Relaxed structures from a DFT study of these cases:
- a Si vacancy with added 2 H near the interface of HfSiO4 on Si(001)
- a Si vacancy near the interface of HfSiO4 on Si(001)

They can include metastable forms and reference structures, such as a clean host or a free molecule. Learned potentials proposed many of the starting structures, and made any amorphous part.

A periodic cell (H6Hf19O88Si122), relaxed in HSE06:
235
Lattice="10.8885 0 0 0 10.8885 0 -1.2979 0.0441 32.6726" pbc="T T T"
O 1.15 3.883 0.092
O 3.554 6.757 0.1
O 9.211 1.36 0.159
Si 0.221 5.185 0.466
Si 4.792 5.722 0.458
Si 5.599 10.194 0.485
Si 8.081 2.444 0.637
Si 10.32 0.284 0.698
Si 2.525 7.878 0.745
Si 7.388 8.589 0.653
Si 2.227 2.83 0.763
Si 9.295 4.126 1.742
Si 6.452 1.186 1.777
Si 6.412 6.809 1.817
Si 3.803 4.088 1.907
Si 3.816 9.464 1.887
Si 9.153 9.508 1.891
Si 0.999 1.35 2.061
Si 1.068 6.677 2.072
Si 7.841 5.414 3.099
Si 5.14 2.615 3.155
Si 10.507 8.105 3.232
Si 2.418 10.815 3.243
Si 10.53 2.777 3.3
Si 5.086 8.07 3.304
Si 7.814 10.845 3.285
Si 2.458 5.357 3.387
Si 6.51 4.009 4.502
Si 3.757 1.312 4.583
Si 9.175 1.35 4.609
Si 9.14 6.744 4.57
Si 1.028 9.452 4.576
Si 6.459 9.457 4.627
Si 1.034 4.027 4.688
Si 3.778 6.737 4.706
Si 10.552 10.838 5.926
Si 2.385 2.626 5.987
Si 7.813 2.683 5.951
Si 5.156 5.326 5.957
Si 10.52 5.409 5.954
Si 2.377 8.114 5.972
Si 7.812 8.086 5.974
Si 5.088 10.824 5.955
Si 1.014 1.268 7.34
Si 6.457 1.293 7.292
Si 3.766 3.979 7.325
Si 9.175 4.03 7.315
Si 6.461 6.717 7.339
Si 1.013 6.752 7.294
Si 3.725 9.474 7.338
Si 9.196 9.466 7.297
Si 2.381 5.382 8.625
Si -0.314 8.112 8.647
Si 7.804 10.814 8.647
Si 5.09 2.58 8.687
Si 10.526 2.65 8.666
Si 7.813 5.359 8.69
Si 5.085 8.095 8.684
Si 2.356 10.797 8.718
Si 9.141 1.284 10.016
Si 1.035 4.02 9.981
Si 6.432 3.963 10.014
Si 3.695 6.742 10.03
Si 9.213 6.751 9.966
Si 6.457 9.46 10.046
Si 3.751 1.211 10.09
Si 1.007 9.429 10.086
Si 2.402 2.668 11.335
Si 5.056 5.338 11.319
Si -0.351 5.377 11.311
Si 7.888 8.107 11.324
Si 7.751 2.596 11.399
Si -0.406 10.803 11.373
Si 2.361 8.061 11.476
Si 5.072 10.703 11.52
Si 6.571 6.619 12.535
Si 1.015 1.298 12.608
Si 9.178 3.997 12.619
Si 3.724 4.023 12.744
Si 6.368 1.28 12.838
Si 0.923 6.711 12.759
Si 9.121 9.486 12.8
Si 3.724 9.311 12.977
H 5.806 7.539 13.415
Si -0.371 2.624 13.905
Si 7.832 5.322 13.983
Si 2.344 10.896 14.006
Si 2.256 5.294 14.057
Si -0.393 8.124 14.133
Si 5.049 2.73 14.196
Si 7.677 10.781 14.207
H 3.029 6.162 14.999
Si 4.555 8.26 15.07
Si 9.075 1.432 15.275
Si 0.864 3.966 15.351
Si 8.962 6.838 15.377
Si 0.996 9.593 15.375
Si 3.567 1.399 15.481
Si 6.402 4.196 15.499
Si 6.387 9.59 15.865
Si 5.44 6.285 16.223
Si -0.651 5.286 16.51
Si -0.32 0.207 16.551
Si 2.805 8.807 16.698
Si 1.869 2.434 16.82
Si 8.143 3.015 16.781
Si 4.823 0.083 16.941
Si 7.273 7.618 16.919
O 0.773 1.255 17.217
O 9.19 4.215 17.165
H 4.44 6.074 17.309
O 0.173 6.074 17.643
H 9.846 10.37 17.626
O 3.68 9.93 17.724
O 2.162 7.909 17.868
O 8.098 2.121 18.114
O 5.308 1.072 18.157
O 2.237 2.963 18.304
O 7.656 7.508 18.506
Hf 0.714 7.224 19.081
Si 4.847 1.216 19.687
O 10.041 8.607 19.694
O -0.264 0.556 19.79
O 3.232 0.878 19.787
Hf 8.885 1.82 19.925
O 9.867 5.96 20.03
O 4.183 7.88 19.96
O 1.414 9.381 19.989
Hf 3.371 9.639 19.985
Hf 1.583 2.265 20.061
O -0.094 3.351 20.185
O 4.448 5.214 20.231
O 2.011 6.345 20.208
O 7.584 0.469 20.306
O 5.204 2.639 20.315
Hf 8.358 7.36 20.353
Si -0.097 9.921 20.366
O 8.363 3.711 20.467
O 5.279 10.703 20.487
Si 3.566 6.526 20.631
Si 9.741 4.483 20.744
Si 4.328 3.82 21.038
O 2.782 3.392 21.084
O 7.685 9.073 21.269
Si 6.71 10.446 21.436
O 7.155 6.308 21.679
O 1.436 1.109 21.933
O -0.373 9.93 21.954
O 9.381 1.686 22.091
O 3.195 9.898 22.071
O 3.64 6.776 22.207
O 9.968 4.811 22.324
O 9.363 7.462 22.372
O 4.951 4.05 22.545
O 5.781 9.306 22.559
Si 2.71 0.438 22.748
O 6.976 0.626 22.666
O 3.881 1.486 22.93
Si 8.085 1.724 23.122
Si 9.719 6.131 23.235
Hf 7.404 8.071 23.17
Hf -0.133 0.416 23.269
Hf 6.653 5.112 23.345
Hf 4.2 8.268 23.344
O 7.396 3.162 23.374
O 5.777 7.027 23.872
O 2.159 8.04 24.05
O 1.89 0.105 24.114
O 8.316 6.013 24.087
Hf 4.641 2.789 24.224
O 0.115 6.244 24.178
O 8.975 1.041 24.34
O 7.88 9.207 24.645
Si 1.399 6.874 24.899
O -0.191 10.051 24.914
O 5.698 1.364 25.02
O 5.704 4.454 25.189
O 4.014 9.292 25.186
O 3.07 3.181 25.341
O 2.482 5.715 25.252
Hf 1.785 9.489 25.718
Hf 8.917 10.363 25.787
Si 2.562 4.432 26.233
O 1.001 7.741 26.202
Si 5.947 1.143 26.576
Si 4.556 9.329 26.716
O 7.481 0.715 26.902
O -1.028 1.198 26.969
O 1.107 4.29 26.951
O 5.658 8.202 27.081
O 5.102 10.784 27.101
Hf 5.75 4.466 27.24
O 1.216 10.657 27.214
O 5.666 2.539 27.3
O 9.01 9.207 27.398
O 3.619 4.641 27.473
O 3.186 9.16 27.538
Si 0.23 0.791 27.84
O 7.66 4.735 27.771
O 1.154 2.023 28.419
Si 5.813 7.681 28.634
Hf 8.429 1.105 28.678
O 5.209 6.171 28.664
Hf 0.622 4.099 28.792
O 9.592 3.207 28.905
Si 8.5 8.906 28.892
Si 8.67 4.591 29.02
O 7.401 7.705 28.986
O 3.558 0.853 29.109
O -0.902 5.601 29.088
O -0.569 0.307 29.196
O 7.868 10.276 29.462
Si 2.323 1.699 29.606
O 5.282 3.834 29.559
O 4.922 8.588 29.603
Hf 3.697 5.049 29.72
O 1.631 5.715 29.659
Hf 3.355 9.785 29.698
O 7.188 2.078 29.775
O -1.069 8.502 29.817
O 2.423 3.312 29.91
O 1.622 8.779 29.947
Si 6.566 3.389 30.442
O 7.749 4.533 30.362
Hf 0.178 7.002 30.424
O 1.582 0.663 30.618
Hf 0.197 10.089 30.753
O 3.964 5.361 31.615
O 3.826 10.23 31.607
O -0.942 6.068 31.744
O 6.116 3.147 31.965
H 6.504 8.229 31.956
O 0.404 8.402 32.072
O -1.056 10.746 32.062
H 1.618 2.172 32.336

A periodic cell (H6Hf19O88Si122, charge -1, net moment 1 μB), relaxed in HSE06:
235
Lattice="10.8885 0 0 0 10.8885 0 -1.2979 0.0441 32.6726" pbc="T T T"
O 1.195 3.929 0.099
O 3.591 6.805 0.097
O 9.25 1.413 0.162
Si 0.246 5.217 0.479
Si 4.822 5.762 0.45
Si 5.622 10.235 0.464
Si 8.11 2.485 0.644
Si 10.351 0.331 0.71
Si 2.547 7.915 0.737
Si 7.425 8.644 0.653
Si 2.273 2.878 0.773
Si 6.482 1.227 1.778
Si 9.326 4.168 1.75
Si 6.449 6.858 1.808
Si 3.844 4.141 1.92
Si 3.84 9.515 1.871
Si 9.185 9.561 1.906
Si 1.04 1.399 2.064
Si 1.1 6.721 2.076
Si 7.885 5.474 3.104
Si 5.19 2.672 3.164
Si 10.554 8.163 3.241
Si 2.465 10.871 3.248
Si 7.852 0.016 3.297
Si 10.577 2.832 3.306
Si 5.123 8.132 3.291
Si 2.503 5.419 3.398
Si 6.561 4.07 4.512
Si 3.806 1.371 4.591
Si 9.223 1.412 4.619
Si 9.188 6.803 4.579
Si 1.077 9.512 4.588
Si 6.496 9.515 4.629
Si 1.081 4.087 4.696
Si 3.823 6.812 4.711
Si 10.608 0.018 5.937
Si 2.441 2.694 5.995
Si 7.874 2.753 5.968
Si 5.212 5.406 5.957
Si 10.576 5.475 5.968
Si 2.429 8.186 5.996
Si 7.857 8.152 5.975
Si 5.143 10.891 5.968
Si 6.517 1.365 7.307
Si 3.825 4.064 7.319
Si 9.239 4.101 7.34
Si 1.063 6.819 7.319
Si 9.24 9.535 7.294
Si 1.076 1.339 7.353
Si 6.521 6.784 7.355
Si 3.786 9.548 7.361
Si 2.448 5.45 8.643
Si -0.29 2.724 8.69
Si 5.163 2.69 8.682
Si 7.884 5.441 8.719
Si -0.275 8.194 8.656
Si 5.149 8.162 8.704
Si 2.434 10.895 8.742
Si 7.864 10.878 8.661
Si 9.209 1.351 10.027
Si 6.507 4.048 10.046
Si 1.11 4.093 10.018
Si 9.267 6.843 10.013
Si 3.845 1.341 10.091
Si 3.759 6.809 10.052
Si 1.067 9.508 10.071
Si 6.51 9.539 10.068
Si -0.266 5.47 11.342
Si 7.83 2.659 11.42
Si 2.504 2.77 11.386
Si 5.137 5.425 11.364
Si 7.925 8.189 11.383
Si -0.313 10.889 11.379
Si 2.421 8.163 11.457
Si 5.103 10.79 11.507
Si 1.138 1.349 12.631
Si 9.282 4.056 12.63
Si 6.618 6.703 12.634
Si 6.446 1.326 12.847
Si 3.811 4.144 12.829
Si 1.038 6.789 12.787
Si 9.224 9.569 12.803
Si 3.846 9.316 12.937
H 5.831 7.53 13.581
Si -0.166 2.766 13.913
Si 7.914 5.342 14.004
Si 2.454 10.875 13.99
Si -0.314 8.187 14.14
Si 7.871 0.032 14.217
Si 5.14 2.764 14.229
Si 2.483 5.564 14.191
H 5.671 9.015 14.878
Si 3.865 7.238 15.162
Si 9.303 1.546 15.264
Si 1.083 4.092 15.395
Si 9.079 6.841 15.375
Si 1.094 9.616 15.414
Si 3.649 1.383 15.475
Si 6.55 4.163 15.55
Si 6.641 9.66 15.835
Si 5.529 6.114 16.432
Si -0.506 5.339 16.538
Si -0.18 0.271 16.581
Si 2.742 8.573 16.747
Si 8.314 3.051 16.774
Si 7.341 7.593 16.848
Si 2.007 2.471 16.856
Si 4.904 10.871 16.854
O 9.349 4.257 17.218
O 0.881 1.317 17.349
O 3.841 9.706 17.534
O 0.292 6.22 17.646
H 9.917 10.441 17.611
H 4.981 5.819 17.787
O 5.305 0.931 18.134
O 8.189 2.119 18.083
O 2.135 8.201 18.244
O 2.373 2.99 18.349
O 7.646 7.487 18.465
Hf 0.602 7.207 19.258
Si 4.76 1.054 19.635
O 3.137 0.683 19.66
O 9.917 8.587 19.746
O -0.329 0.489 19.82
Hf 3.203 9.436 19.788
Hf 8.826 1.77 19.926
Hf 1.514 2.134 19.956
O 9.826 5.916 20.006
O -0.13 3.285 20.135
O 4.158 7.773 20.104
O 7.514 0.421 20.288
O 5.078 2.487 20.277
O 4.333 5.089 20.253
O 1.945 6.293 20.298
Hf 8.251 7.306 20.327
O 1.276 9.269 20.258
O 8.324 3.678 20.452
Si -0.225 9.875 20.466
O 5.203 10.573 20.453
Si 9.718 4.422 20.713
Si 3.507 6.411 20.723
Si 4.219 3.669 21.015
O 2.682 3.22 21.08
O 7.587 9.005 21.235
Si 6.623 10.387 21.41
O 7.057 6.252 21.652
O 1.372 0.987 21.881
O 3.16 9.788 22.035
O -0.603 9.922 22.032
O 9.322 1.681 22.098
O 9.965 4.76 22.288
O 3.593 6.61 22.306
O 9.285 7.386 22.343
O 4.874 3.927 22.511
O 6.915 0.578 22.637
O 5.737 9.269 22.585
Si 2.652 0.317 22.689
O 3.809 1.382 22.927
Si 8.008 1.685 23.107
Si 9.653 6.06 23.21
Hf 7.335 8.027 23.16
Hf -0.193 0.415 23.282
Hf 6.549 5.07 23.309
Hf 4.112 8.235 23.292
O 7.307 3.116 23.356
O 5.729 6.986 23.863
O 8.247 5.908 24.044
O 2.073 8.006 24.025
O 1.834 10.913 24.076
Hf 4.57 2.704 24.189
O 0.033 6.206 24.177
O 8.894 1.01 24.338
O 7.85 9.136 24.65
Si 1.327 6.837 24.881
O -0.245 10.048 24.936
O 5.665 1.323 25.016
O 5.627 4.402 25.17
O 2.416 5.682 25.232
O 3.956 9.221 25.165
O 3.014 3.142 25.326
Hf 1.725 9.456 25.697
Hf 8.851 10.331 25.777
Si 2.523 4.402 26.213
O 0.942 7.707 26.189
Si 5.902 1.107 26.573
Si 4.507 9.281 26.691
O 7.435 0.682 26.914
O 1.074 4.267 26.947
O -1.069 1.183 26.963
O 5.625 8.171 27.067
O 5.051 10.741 27.073
Hf 5.709 4.429 27.203
O 1.198 10.656 27.191
O 5.624 2.502 27.302
O 3.588 4.619 27.449
O 8.977 9.195 27.404
O 3.148 9.122 27.532
O 7.626 4.713 27.74
Si 0.2 0.776 27.822
O 1.117 2.011 28.414
O 5.185 6.143 28.647
Si 5.786 7.655 28.618
Hf 8.402 1.09 28.673
Hf 0.593 4.09 28.787
O 9.563 3.202 28.889
Si 8.471 8.895 28.897
Si 8.64 4.588 28.989
O 7.372 7.692 28.98
O 3.521 0.841 29.085
O -0.93 5.597 29.071
O -0.592 0.29 29.183
O 7.843 10.265 29.471
Si 2.293 1.69 29.594
O 5.249 3.809 29.566
O 4.896 8.56 29.592
Hf 3.679 5.037 29.711
O 1.607 5.708 29.654
Hf 3.343 9.775 29.683
O 7.172 2.074 29.778
O -1.095 8.497 29.82
O 2.398 3.303 29.896
O 1.606 8.783 29.935
O 7.721 4.543 30.331
Si 6.55 3.39 30.437
Hf 0.162 7.004 30.415
O 1.559 0.669 30.623
Hf 0.182 10.093 30.75
O 3.961 5.379 31.601
O 3.844 10.25 31.584
O -0.948 6.082 31.742
O 6.13 3.172 31.971
H 6.555 8.289 31.957
O 0.407 8.409 32.063
O -1.045 10.769 32.069
H 1.67 2.226 32.343

A periodic cell (H6Hf19O88Si122, charge -2), relaxed in HSE06:
235
Lattice="10.8885 0 0 0 10.8885 0 -1.2979 0.0441 32.6726" pbc="T T T"
O 1.197 3.949 0.091
O 3.588 6.825 0.084
O 9.25 1.433 0.155
Si 4.819 5.781 0.447
Si 0.244 5.233 0.479
Si 5.621 10.256 0.456
Si 8.11 2.503 0.644
Si 7.424 8.666 0.649
Si 10.349 0.35 0.71
Si 2.546 7.932 0.734
Si 2.274 2.899 0.771
Si 9.324 4.189 1.746
Si 6.48 1.247 1.775
Si 6.446 6.879 1.802
Si 3.842 4.163 1.92
Si 3.837 9.541 1.859
Si 9.183 9.581 1.905
Si 1.039 1.42 2.06
Si 1.099 6.739 2.074
Si 7.885 5.498 3.1
Si 2.465 0.005 3.244
Si 5.19 2.694 3.162
Si 10.554 8.184 3.24
Si 7.85 0.038 3.296
Si 10.577 2.855 3.301
Si 5.118 8.161 3.279
Si 2.503 5.442 3.399
Si 6.561 4.095 4.509
Si 3.806 1.393 4.589
Si 9.222 1.437 4.615
Si 9.188 6.825 4.578
Si 1.079 9.535 4.586
Si 6.491 9.537 4.624
Si 1.078 4.11 4.695
Si 3.821 6.847 4.703
Si 10.609 0.043 5.931
Si 5.216 5.447 5.942
Si 5.141 0.025 5.969
Si 2.442 2.72 5.993
Si 7.875 2.778 5.967
Si 10.575 5.497 5.97
Si 2.426 8.21 6
Si 7.855 8.176 5.97
Si 6.517 1.391 7.304
Si 3.825 4.114 7.294
Si 9.239 4.123 7.345
Si 1.057 6.843 7.326
Si 9.24 9.557 7.283
Si 1.078 1.36 7.35
Si 6.527 6.808 7.357
Si 3.787 9.57 7.366
Si 5.165 2.751 8.648
Si 2.453 5.481 8.645
Si 2.431 0.031 8.743
Si -0.285 2.746 8.693
Si 7.891 5.465 8.729
Si -0.289 8.217 8.659
Si 5.154 8.182 8.707
Si 7.87 10.898 8.653
Si 3.844 1.419 10.038
Si 9.212 1.367 10.025
Si 1.111 4.124 10.019
Si 9.261 6.869 10.04
Si 6.506 4.074 10.05
Si 3.76 6.838 10.064
Si 1.067 9.515 10.069
Si 6.509 9.573 10.061
Si 7.837 2.679 11.417
Si 2.498 2.792 11.383
Si 5.135 5.442 11.38
Si -0.238 5.507 11.362
Si 7.889 8.202 11.411
Si -0.313 10.895 11.376
Si 5.083 10.875 11.422
Si 2.468 8.236 11.465
Si 1.155 1.339 12.628
Si 9.305 4.063 12.625
Si 6.595 6.711 12.687
Si 6.453 1.325 12.823
Si 3.816 4.142 12.841
Si 1.104 6.819 12.801
Si 9.23 9.562 12.805
Si 4.006 9.358 12.857
H 5.779 7.423 13.709
Si -0.172 2.731 13.903
Si 2.525 10.843 13.91
Si 7.929 5.332 14.002
Si -0.292 8.182 14.141
Si 5.153 2.744 14.226
Si 2.509 5.552 14.233
Si 7.847 10.883 14.21
H 5.606 8.948 14.884
Si 9.327 1.475 15.257
Si 3.929 7.08 15.332
Si 1.086 4.053 15.373
Si 9.104 6.821 15.38
Si 1.187 9.582 15.368
Si 3.658 1.341 15.457
Si 6.59 4.113 15.545
Si 6.613 9.592 15.81
Si -0.489 5.298 16.531
Si -0.111 0.211 16.553
Si 5.57 5.973 16.584
Si 8.347 2.995 16.75
Si 2.766 8.479 16.748
Si 2.021 2.444 16.835
Si 7.343 7.543 16.848
Si 4.901 10.819 16.849
O 9.366 4.212 17.209
O 0.903 1.286 17.36
O 3.846 9.656 17.559
H 10.002 10.36 17.582
O 0.295 6.165 17.667
H 5.261 5.606 17.994
O 5.298 0.896 18.128
O 8.203 2.087 18.08
O 2.376 2.977 18.334
O 2.087 8.228 18.263
O 7.67 7.49 18.473
Hf 0.592 7.185 19.252
Si 4.754 1.034 19.625
O 3.13 0.666 19.658
Hf 3.182 9.419 19.746
O -0.331 0.476 19.823
O 9.92 8.574 19.759
Hf 8.825 1.758 19.916
Hf 1.505 2.112 19.916
O 9.812 5.901 20.017
O -0.14 3.268 20.134
O 4.137 7.762 20.111
O 7.516 0.41 20.294
O 5.067 2.471 20.269
O 4.315 5.078 20.264
O 1.927 6.277 20.309
Hf 8.253 7.303 20.323
O 1.278 9.267 20.302
O 8.315 3.661 20.46
Si -0.224 9.865 20.476
O 5.2 10.565 20.46
Si 9.71 4.405 20.715
Si 3.488 6.4 20.729
Si 4.201 3.648 21.006
O 2.667 3.192 21.064
O 7.58 8.995 21.241
Si 6.618 10.38 21.408
O 7.048 6.244 21.658
O 1.359 0.976 21.886
O -0.625 9.92 22.038
O 9.315 1.68 22.109
O 3.161 9.784 22.059
O 9.959 4.745 22.293
O 3.58 6.603 22.314
O 9.277 7.375 22.359
O 4.858 3.913 22.505
O 6.906 0.568 22.64
O 5.734 9.26 22.591
Si 2.641 0.31 22.692
O 3.793 1.38 22.937
Si 7.995 1.679 23.107
Si 9.641 6.043 23.215
Hf 7.324 8.018 23.16
Hf -0.204 0.418 23.275
Hf 6.533 5.071 23.294
Hf 4.096 8.238 23.281
O 7.28 3.103 23.36
O 5.721 6.976 23.863
O 8.236 5.882 24.048
O 2.052 8.005 24.026
O 1.822 10.914 24.084
Hf 4.569 2.697 24.184
O 0.02 6.19 24.188
O 8.877 1.006 24.344
O 7.84 9.121 24.66
Si 1.313 6.834 24.884
O -0.257 10.046 24.939
O 5.657 1.314 25.02
O 5.616 4.4 25.174
O 2.41 5.686 25.235
O 3.942 9.216 25.165
O 3.012 3.143 25.325
Hf 1.709 9.456 25.69
Hf 8.839 10.327 25.77
Si 2.52 4.403 26.209
O 0.928 7.705 26.191
Si 5.892 1.103 26.576
Si 4.495 9.278 26.688
O 7.425 0.678 26.919
O 1.071 4.268 26.945
O 9.812 1.188 26.964
O 5.616 8.172 27.065
O 5.041 10.737 27.077
Hf 5.703 4.427 27.196
O 1.194 10.661 27.189
O 5.618 2.499 27.305
O 3.583 4.621 27.448
O 8.973 9.201 27.407
O 3.139 9.119 27.535
O 7.621 4.716 27.734
Si 0.193 0.78 27.818
O 1.108 2.016 28.414
O 5.182 6.146 28.645
Si 5.781 7.657 28.615
Hf 8.397 1.092 28.671
Hf 0.588 4.097 28.785
O 9.559 3.209 28.886
Si 8.466 8.9 28.898
Si 8.635 4.595 28.983
O 7.367 7.697 28.977
O 3.511 0.848 29.081
O -0.935 5.603 29.065
O -0.597 0.292 29.181
O 7.837 10.269 29.474
Si 2.284 1.696 29.593
O 5.243 3.811 29.566
O 1.603 5.715 29.649
O 4.892 8.562 29.591
Hf 3.675 5.042 29.709
Hf 3.341 9.78 29.678
O 7.17 2.081 29.776
O -1.1 8.502 29.821
O 2.392 3.31 29.892
O 1.604 8.793 29.935
O 7.715 4.551 30.325
Si 6.547 3.397 30.434
Hf 0.16 7.014 30.415
O 1.551 0.681 30.627
Hf 0.176 10.102 30.753
O 3.955 5.393 31.595
O 3.849 10.267 31.572
O -0.954 6.095 31.736
O 6.127 3.186 31.968
H 6.556 8.314 31.952
O 0.399 8.42 32.059
O -1.052 10.783 32.065
H 1.673 2.25 32.342

A periodic cell (H6Hf19O88Si122), relaxed in HSE06:
235
Lattice="10.8885 0 0 0 10.8885 0 -1.2979 0.0441 32.6726" pbc="T T T"
O 1.189 3.904 0.109
O 3.588 6.783 0.11
O 9.245 1.389 0.169
Si 0.245 5.197 0.481
Si 4.82 5.74 0.455
Si 5.617 10.21 0.476
Si 8.106 2.465 0.644
Si 10.348 0.308 0.711
Si 2.544 7.896 0.741
Si 7.42 8.617 0.659
Si 2.267 2.852 0.777
Si 6.48 1.204 1.782
Si 9.324 4.144 1.755
Si 6.445 6.831 1.817
Si 3.84 4.115 1.921
Si 3.838 9.484 1.888
Si 9.182 9.536 1.907
Si 1.034 1.373 2.071
Si 1.097 6.699 2.08
Si 7.879 5.445 3.11
Si 5.183 2.645 3.167
Si 10.547 8.137 3.244
Si 10.571 2.804 3.313
Si 5.12 8.096 3.307
Si 2.458 10.843 3.255
Si 7.848 10.877 3.3
Si 2.498 5.391 3.399
Si 6.554 4.04 4.519
Si 3.801 1.342 4.594
Si 9.218 1.382 4.626
Si 9.182 6.776 4.582
Si 1.07 9.482 4.595
Si 6.494 9.486 4.634
Si 1.078 4.06 4.7
Si 3.82 6.768 4.725
Si 10.6 10.875 5.947
Si 2.436 2.663 6
Si 7.866 2.722 5.975
Si 5.202 5.356 5.979
Si 10.571 5.448 5.967
Si 7.852 8.122 5.981
Si 2.427 8.154 5.996
Si 5.138 10.863 5.97
Si 6.511 1.33 7.315
Si 9.233 4.075 7.336
Si 1.063 6.787 7.316
Si 9.232 9.503 7.308
Si 1.07 1.311 7.358
Si 3.821 4 7.354
Si 6.509 6.755 7.356
Si 3.781 9.52 7.359
Si 2.438 5.413 8.643
Si 5.158 2.611 8.733
Si -0.3 2.697 8.687
Si 7.872 5.411 8.71
Si 5.138 8.137 8.705
Si -0.27 8.161 8.655
Si 2.43 10.861 8.745
Si 7.853 10.85 8.675
Si 9.199 1.331 10.028
Si 6.504 4.017 10.044
Si 1.105 4.056 10.016
Si 3.749 6.779 10.043
Si 9.265 6.811 9.992
Si 1.055 9.496 10.072
Si 6.505 9.496 10.084
Si 3.83 1.242 10.164
Si -0.297 5.427 11.32
Si 5.136 5.407 11.346
Si 7.819 2.634 11.424
Si 2.501 2.742 11.395
Si 2.373 8.101 11.445
Si 7.95 8.169 11.367
Si -0.32 10.882 11.381
Si 5.124 10.677 11.618
Si 1.124 1.341 12.64
Si 9.269 4.035 12.633
Si 6.632 6.688 12.593
Si 3.805 4.143 12.81
Si 0.97 6.765 12.765
Si 9.214 9.574 12.802
Si 6.437 1.321 12.873
Si 3.705 9.207 13.049
H 5.876 7.572 13.514
Si -0.147 2.795 13.927
Si 7.907 5.345 13.994
Si 2.467 5.592 14.134
Si -0.337 8.193 14.139
Si 2.401 10.884 14.054
Si 7.898 0.072 14.224
Si 5.123 2.785 14.226
H 5.733 9.095 14.853
Si 3.813 7.413 14.989
Si 9.276 1.625 15.27
Si 1.087 4.149 15.41
Si 9.047 6.864 15.363
Si 3.634 1.423 15.48
Si 6.506 4.222 15.539
Si 0.999 9.658 15.452
Si 6.662 9.734 15.852
Si 5.499 6.268 16.261
Si -0.527 5.385 16.538
Si -0.249 0.341 16.605
Si 2.716 8.687 16.735
Si 8.276 3.115 16.795
Si 7.336 7.654 16.843
Si 4.907 0.047 16.857
Si 1.995 2.51 16.868
O 9.334 4.303 17.221
O 0.86 1.36 17.326
H 4.702 6.045 17.506
O 3.833 9.771 17.508
O 0.281 6.278 17.618
H 9.842 10.528 17.638
O 5.312 0.98 18.136
O 8.166 2.163 18.084
O 2.181 8.176 18.196
O 2.374 3.01 18.356
O 7.622 7.494 18.449
Hf 0.618 7.238 19.248
Si 4.769 1.086 19.643
O 3.149 0.714 19.66
O 9.921 8.608 19.726
O -0.327 0.514 19.811
Hf 3.231 9.467 19.83
Hf 8.829 1.791 19.931
Hf 1.529 2.168 19.99
O 9.843 5.941 19.989
O -0.118 3.311 20.13
O 4.183 7.795 20.079
O 4.355 5.11 20.236
O 1.282 9.289 20.195
O 7.513 0.442 20.278
O 5.095 2.514 20.285
O 1.967 6.323 20.275
Hf 8.254 7.318 20.326
O 8.336 3.704 20.441
Si -0.22 9.897 20.446
O 5.209 10.592 20.444
Si 9.729 4.449 20.704
Si 3.53 6.434 20.704
Si 4.241 3.702 21.021
O 2.7 3.26 21.091
O 7.596 9.023 21.225
Si 6.632 10.402 21.408
O 7.071 6.268 21.642
O 1.387 1.01 21.877
O 3.159 9.804 22.014
O -0.569 9.931 22.016
O 9.329 1.689 22.084
O 9.973 4.784 22.277
O 3.612 6.636 22.284
O 9.297 7.406 22.322
O 4.892 3.953 22.515
O 6.926 0.592 22.632
O 5.743 9.283 22.574
Si 2.666 0.336 22.687
O 3.827 1.395 22.915
Si 8.024 1.695 23.105
Si 9.669 6.086 23.199
Hf 7.348 8.042 23.156
Hf -0.18 0.418 23.285
Hf 6.569 5.078 23.322
Hf 4.134 8.239 23.304
O 7.332 3.132 23.351
O 5.741 7 23.861
O 8.262 5.942 24.034
O 2.097 8.012 24.022
O 1.848 0.033 24.068
Hf 4.578 2.718 24.193
O 0.049 6.228 24.161
O 8.913 1.018 24.329
O 7.862 9.156 24.636
Si 1.344 6.845 24.877
O -0.232 10.055 24.928
O 5.674 1.336 25.01
O 5.643 4.412 25.165
O 2.424 5.683 25.23
O 3.97 9.232 25.167
O 3.022 3.147 25.326
Hf 1.743 9.461 25.702
Hf 8.866 10.337 25.781
Si 2.527 4.406 26.216
O 0.956 7.714 26.183
Si 5.912 1.115 26.568
Si 4.519 9.29 26.696
O 7.445 0.688 26.906
O 1.078 4.268 26.948
O -1.06 1.18 26.962
O 5.633 8.177 27.07
O 5.06 10.751 27.07
Hf 5.717 4.436 27.211
O 1.201 10.654 27.191
O 5.632 2.51 27.296
O 8.982 9.191 27.398
O 3.593 4.621 27.45
O 3.155 9.13 27.53
O 7.631 4.714 27.747
Si 0.206 0.775 27.825
O 1.126 2.008 28.415
O 5.188 6.145 28.649
Si 5.791 7.656 28.621
Hf 8.406 1.09 28.673
Hf 0.598 4.086 28.789
O 9.568 3.198 28.891
Si 8.477 8.891 28.893
Si 8.645 4.583 28.997
O 7.378 7.689 28.98
O 3.531 0.836 29.094
O -0.925 5.592 29.078
O -0.587 0.288 29.185
O 7.848 10.262 29.465
Si 2.301 1.685 29.596
O 5.256 3.81 29.565
O 4.901 8.561 29.595
Hf 3.682 5.033 29.713
O 1.612 5.703 29.657
Hf 3.345 9.77 29.69
O 7.174 2.067 29.778
O -1.09 8.492 29.818
O 2.405 3.299 29.899
O 1.608 8.775 29.937
O 7.726 4.534 30.34
Si 6.553 3.383 30.439
Hf 0.162 6.995 30.416
O 1.564 0.66 30.622
Hf 0.185 10.084 30.748
O 3.963 5.365 31.607
O 3.836 10.231 31.6
O -0.943 6.067 31.749
O 6.13 3.158 31.973
H 6.547 8.259 31.964
O 0.412 8.397 32.067
O -1.043 10.752 32.074
H 1.661 2.196 32.35
